GGA-PBEsol predicts that the (010) surface of Mg2PdAu6 (C2/m) (5.9 Å film) has a surface energy γ of 1.34 J m⁻². HSE06 gives a neutral Sn antisite on the Ge site (site 1 of 3) in SnGe (No. 187) (36-atom cell, Ge-rich) (remark: doubtful: it includes the strain energy of another functional's geometry) a ΔEf of -0.03 eV.